Computed values

According to MACE-MPA-0+D3(BJ) (machine-learned potential), HgIInTe [P3m1] has a shear modulus (Hill average) of 9.25 GPa, a Young's modulus (Hill average) of 23.56 GPa, an elastic constant C11 of 39.61 GPa, an elastic constant C12 of 13.90 GPa, an elastic constant C13 of 9.38 GPa and an elastic constant C33 of 20.82 GPa. At the r²SCAN level, ordered Rb0.5Na0.5MgBi [P4mm] shows a shear modulus (Hill average) of 10.38 GPa, a Young's modulus (Hill average) of 25.90 GPa, an elastic constant C11 of 53.09 GPa, an elastic constant C12 of 4.66 GPa, an elastic constant C13 of 9.90 GPa and an elastic constant C33 of 17.13 GPa. At the PET-OMat-S (machine-learned potential) level, Ta2W3Mo4 [P-3m1] shows a shear modulus (Hill average) of 111.9 GPa, a Young's modulus (Hill average) of 292.9 GPa, an elastic constant C11 of 400.3 GPa, an elastic constant C12 of 179.1 GPa, an elastic constant C13 of 189.7 GPa and an elastic constant C33 of 383.4 GPa. At the PET-OMAD-S (machine-learned potential) level, CuAu-ordered CuInS2 [P-4m2] shows a shear modulus (Hill average) of 23.48 GPa, a Young's modulus (Hill average) of 63.62 GPa, an elastic constant C11 of 118.3 GPa, an elastic constant C12 of 39.96 GPa, an elastic constant C13 of 62.59 GPa and an elastic constant C33 of 89.72 GPa. At the PBEsol level, KAlC2O6 [R-3] shows a shear modulus (Hill average) of 37.44 GPa, a Young's modulus (Hill average) of 94.19 GPa, an elastic constant C11 of 195.0 GPa and an elastic constant C12 of 36.79 GPa. According to r²SCAN, CuLaSTe [P2_1/c] has a shear modulus (Hill average) of 34.49 GPa, a Young's modulus (Hill average) of 87.92 GPa, a Poisson's ratio (Hill average) of 0.275, a longitudinal speed of sound in a polycrystal of 4.187 km/s, a transverse speed of sound in a polycrystal of 2.334 km/s and an elastic Debye temperature of 269.2 K. At the MACE-MPA-0 (machine-learned potential) level, Bi2CdCu2Sn [P-4m2] shows a shear modulus (Hill average) of 11.81 GPa, a Young's modulus (Hill average) of 33.00 GPa, an energy of mixing from CuSnBi and CuCdBi in the F-43m structure of -1.847 meV/atom, a Poisson's ratio (Hill average) of 0.397, a longitudinal speed of sound in a polycrystal of 2.787 km/s and a transverse speed of sound in a polycrystal of 1.154 km/s. At the PET-OMAD-S (machine-learned potential) level, CdGaSbSe [R3m] shows a shear modulus (Hill average) of 20.86 GPa, a Young's modulus (Hill average) of 54.73 GPa, an elastic constant C11 of 81.50 GPa, an elastic constant C12 of 34.05 GPa, an elastic constant C13 of 28.55 GPa and an elastic constant C33 of 90.18 GPa. At the PET-OMat-S (machine-learned potential) level, GaInMoNi12V [I4mm] shows a shear modulus (Hill average) of 84.46 GPa, a Young's modulus (Hill average) of 220.3 GPa, a highest zone-centre vibration of the computed cell of 281.6 cm⁻¹, an energy of mixing from VMoNi12In2 and VMoNi12Ga2 in the I4/mmm structure of 7.264 meV/atom, a Poisson's ratio (Hill average) of 0.304 and a longitudinal speed of sound in a polycrystal of 5.752 km/s. At the MACE-MPA-0+D3(BJ) (machine-learned potential) level, AlLaO8Ta2 [Cm] shows a shear modulus (Hill average) of 51.48 GPa, a Young's modulus (Hill average) of 132.2 GPa and a Poisson's ratio (Hill average) of 0.284. According to PET-OMat-S+D3(BJ) (machine-learned potential), CdI2-type SiS2 [P-3m1] has a shear modulus (Hill average) of 29.61 GPa, a Young's modulus (Hill average) of 74.46 GPa, an elastic constant C11 of 186.8 GPa, an elastic constant C12 of 42.41 GPa, an elastic constant C13 of 19.95 GPa and an elastic constant C33 of 42.02 GPa. According to r²SCAN, Mg2GaSbN4 [Pmc21] has a shear modulus (Hill average) of 71.23 GPa, a Young's modulus (Hill average) of 182.7 GPa, a Poisson's ratio (Hill average) of 0.283, a longitudinal speed of sound in a polycrystal of 7.035 km/s, a transverse speed of sound in a polycrystal of 3.872 km/s and an elastic Debye temperature of 547.3 K. At the MACE-MPA-0 (machine-learned potential) level, CoCu4Pt2 [P1] shows a shear modulus (Hill average) of 57.20 GPa, a Young's modulus (Hill average) of 153.8 GPa, a highest zone-centre vibration of the computed cell of 207.8 cm⁻¹, an energy of mixing from Pt3Cu4 and Co3Cu4 in the R3 structure of -16.98 meV/atom, a Poisson's ratio (Hill average) of 0.344 and a longitudinal speed of sound in a polycrystal of 4.342 km/s. At the PET-OMat-S (machine-learned potential) level, Co3IrPd2Y8 [Pm] shows a shear modulus (Hill average) of 27.72 GPa, a Young's modulus (Hill average) of 74.05 GPa, a highest zone-centre vibration of the computed cell of 197.1 cm⁻¹, an energy of mixing from Y4Ir2Pd and Y4Co2Pd in the R-3m structure of 0.417 meV/atom, a Poisson's ratio (Hill average) of 0.336 and a longitudinal speed of sound in a polycrystal of 4.035 km/s. At the SevenNet-0 (machine-learned potential) level, InGaAl2B2Sb6 [P1] shows a shear modulus (Hill average) of 14.58 GPa, a Young's modulus (Hill average) of 40.08 GPa, a highest zone-centre vibration of the computed cell of 481.3 cm⁻¹, an energy of mixing from GaAlBSb3 and InAlBSb3 in the Cm structure of 0.914 meV/atom, a Poisson's ratio (Hill average) of 0.374 and a Vickers hardness (empirical estimate) of 2.202 GPa. At the PBEsol level, Al2TaNbO8 [Cm] shows a shear modulus (Hill average) of 79.94 GPa, a Young's modulus (Hill average) of 210.3 GPa and a Poisson's ratio (Hill average) of 0.315. At the PET-OMat-S (machine-learned potential) level, Fe5NbV4 [P4/mmm] shows a shear modulus (Hill average) of 74.82 GPa, a Young's modulus (Hill average) of 200.2 GPa, an elastic constant C11 of 300.9 GPa, an elastic constant C12 of 149.7 GPa, an elastic constant C13 of 162.7 GPa and an elastic constant C33 of 305.5 GPa. At the SevenNet-0 (machine-learned potential) level, AgCu9 [Cmmm] shows a shear modulus (Hill average) of 37.66 GPa, a Young's modulus (Hill average) of 103.4 GPa, a Poisson's ratio (Hill average) of 0.373, a longitudinal speed of sound in a polycrystal of 4.518 km/s, a transverse speed of sound in a polycrystal of 2.035 km/s and an elastic Debye temperature of 295.1 K. At the PET-OMat-S+D3(BJ) (machine-learned potential) level, TiBrCl [Cm] shows a shear modulus (Hill average) of 19.38 GPa, a Young's modulus (Hill average) of 48.61 GPa, a highest zone-centre vibration of the computed cell of 365.4 cm⁻¹, an energy of mixing from TiCl2 and TiBr2 in the R3m structure of 4.668 meV/atom and a Poisson's ratio (Hill average) of 0.254. At the PBEsol level, ordered Sn0.375Si0.125Ge0.5C [Fmm2] shows a shear modulus (Hill average) of 123.0 GPa, a Young's modulus (Hill average) of 296.4 GPa, a highest zone-centre vibration of the computed cell of 778.7 cm⁻¹, an energy of mixing from SiGeC2 and SnGeC2 in the P-4m2 structure of 5.272 meV/atom, a Poisson's ratio (Hill average) of 0.205 and a Vickers hardness (empirical estimate) of 18.57 GPa. At the PET-MAD-S 1.6 (machine-learned potential) level, Mo2V [Cmcm] shows a shear modulus (Hill average) of 85.30 GPa, a Young's modulus (Hill average) of 221.9 GPa, a Poisson's ratio (Hill average) of 0.301, a longitudinal speed of sound in a polycrystal of 5.755 km/s, a transverse speed of sound in a polycrystal of 3.072 km/s and an elastic Debye temperature of 415.5 K. According to EAM (force field), AgCu7 [I4/mmm] has a shear modulus (Hill average) of 46.41 GPa, a Young's modulus (Hill average) of 125.6 GPa, an elastic constant C11 of 176.5 GPa, an elastic constant C12 of 130.0 GPa, an elastic constant C13 of 125.6 GPa and an elastic constant C33 of 167.8 GPa. According to PET-OMat-S (machine-learned potential), ordered Hg0.25Mg0.125Cd0.625Te [Pm] has a shear modulus (Hill average) of 12.79 GPa, a Young's modulus (Hill average) of 34.07 GPa, a highest zone-centre vibration of the computed cell of 240.0 cm⁻¹, an energy of mixing from HgCd3Te4 and HgMg3Te4 in the R3m structure of 0.128 meV/atom, a Poisson's ratio (Hill average) of 0.332 and a longitudinal speed of sound in a polycrystal of 2.972 km/s. According to MEAM (force field), Co2Ti3 [P4/mmm] has a shear modulus (Hill average) of 84.82 GPa, a Young's modulus (Hill average) of 215.0 GPa, an elastic constant C11 of 289.3 GPa, an elastic constant C12 of 66.26 GPa, an elastic constant C13 of 120.4 GPa and an elastic constant C33 of 198.9 GPa.